P-substituted Si₃Ge (P-4m2 host, Ge-site dopant fraction 12.5%, N_P = 1.5×10²¹ cm⁻³), atomically ordered alloy, regular array of charge-neutral dopants, local symmetry -42m, undoped lattice constants from r2SCAN by DFT-r2SCAN (remark: not checked against measurements) → mean NN distance d_NN of P 2.351 angstrom, displacement Δr of P relative to the host lattice site 0.00 angstrom, average first-nearest-neighbor (1NN) distance at the host site prior to substitution 2.396 angstrom
bare anatase TiO2(101), ordered monolayer of the thiol C4H10S (R-SH → RS* + H*, R = butyl, H* on a surface anion), 5.17 molecules per nm², 2 per cell by r2SCAN+rVV10 on rev-vdW-DF2 geometries (remark: not checked against measurements; protons moved, so the layer isn't quite the equation's product) → average reaction energy per adsorbate (uncoated surface and gas as reference, negative = favourable) -1.13 eV
β-Si₃N₄, Mg incorporated on the Si sublattice (Mg_Si), charge -1, Cs symmetry, local vibrational mode: the highest of 3, mostly of atoms other than the defect's Mg by PBEsol at r2SCAN's lattice → harmonic vibrational frequency 1191 cm^-1
reaction Ru(tmm)(CO)3(g) + 11/2 O2(g) → Ru(s) + 4 CO2(g) + 3 CO(g) + 3 H2O(g), tmm: trimethylenemethane by ωB97M(2) with measured sublimation enthalpies (remark: the same calculation in ωB97M-V missed its lab check) → reaction enthalpy at 298 K -22.38 eV
amorphous In-Zn oxide (In:Zn = 1:2), In atom (with a share of the trapped electrons; neighbours O at 2.08, 2.09 and 2.14 Å; nearest metal Zn at 2.77 Å; 1.24 Å from the defect) at an O vacancy (charge 0; the missing O was bonded to 3 In and 1 Zn; nearest metals In at 1.2 Å, Zn at 2.1 Å, In at 2.3 Å, In at 3.1 Å and In at 3.2 Å) by DFT-r2SCAN (remark: not checked against measurements; a learned potential made the glass; the structure isn't a minimum in HSE06; with the core hole its sign may differ) → initial-state In 1s core-level binding energy shift relative to the In average in the defect-free film 0.07 eV, change in the atom's initial-state In 1s binding energy on introducing the defect 0.28 eV
antipolar Pbca Hf₀.₅Zr₀.₅O₂ (100) slab in vacuum (6 cation layers), indexed with a = 10.0 Å, b = 5.2 Å, c = 5.1 Å, alternating Hf/Zr planes, (2×1) surface cell, unpassivated by HSE06 on r2SCAN+rVV10 geometries (remark: not checked against measurements; the k-mesh can miss a band edge) → ionisation energy I (mean of top and bottom faces) 8.83 eV, depth of the conduction band minimum below the vacuum level, averaged over both faces 3.57 eV, calculated E_g (counting any surface states) 5.26 eV
the reaction Mo(CH2CHCH2)Cp(CO)2(g) + 3 chd(g) → Mo(s) + 3 C6H6(g) + 8/3 CH3CHCH2(g) + 2 CO(g), chd: 1,3-cyclohexadiene by RPBE//rev-vdW-DF2 (remark: this method missed its lab check, putting depositions too far uphill) → reaction energy from total electronic energies -0.97 eV, Gibbs reaction energy at 200 °C, all gases at 1 bar each -3.95 eV, Gibbs reaction energy at 300 °C, all gases at 1 bar each -4.53 eV, Gibbs reaction energy at 400 °C, all gases at 1 bar each -5.10 eV
iPrOH adsorbed on bare AlN(10-10), coverage 1.08 per nm², intact by r2SCAN+rVV10 (remark: at best metastable, as a reacted form is lower in r2SCAN+rVV10) → shortest bond from adsorbate O to surface Al 1.89 angstrom, largest Δd(C-O) on adsorption 0.044 angstrom, largest Δd(O-H) on adsorption 0.011 angstrom